Within rVV10, Ti<sub>3</sub>Sn<sub>2</sub>S<sub>5</sub>Se<sub>5</sub> (P3m1, No. 156) (at p = 4 GPa) is found to have a lowest q = 0 optical phonon frequency ν<sub>opt</sub> (minus sign if imaginary) of 20.87 cm⁻¹.

HfZrO4 (Cmmm) (at 3 GPa) was studied in PBEsol, where its average volume per atom equals 12 A^3/atom.

Within SCAN, Sc<sub>2</sub>PC (R-3m, No. 166) is found to have an average DOS within approximately ±0.2 eV of the Fermi level of 0.290 states/eV per atom and a Fermi-surface average of v<sub>F</sub> of 6.581 10⁵ m/s.

Within r2SCAN, YZrCu<sub>2</sub>Sn<sub>2</sub> (P-6m2, No. 187) is found to have a ρ of 7.422 g/cm3, a nearest-neighbor distance averaged over all atoms of 2.720 angstrom, an a-axis lattice constant of 4.401 angstrom, a lattice parameter c of 7.263 angstrom and an average of the 3 shortest interatomic distances from the Sn site of 2.590 angstrom.

ordered Y<sub>2</sub>Sc<sub>0.5</sub>Al<sub>0.5</sub>N<sub>3</sub> (C2/m, No. 12) was studied in PBE0+SOC, where its average volume per atom equals 13 A^3/atom.

Within revTPSS, IrBaLiH6 (F-43m) is found to have a formation energy of -0.4 eV atom⁻¹.

alpha-NaFeO2-type SrHfN<sub>2</sub> was studied in PET-MAD-S 1.6 (machine-learned potential), where its lowest q = 0 optical phonon frequency ν<sub>opt</sub> (minus sign if imaginary) equals 102.7 cm⁻¹.

Within optB88-vdW, B11 TiAg ([100], [001] shear strain component = +2.4%) is found to have an average DOS within approximately ±0.2 eV of the Fermi level of 0.520 states/eV per atom, a Fermi-surface average of v<sub>F</sub> of 3.623 10⁵ m/s, a ΔE vs. the undeformed cell of 1.634 meV per atom and a stress in shear of 1.291 GPa.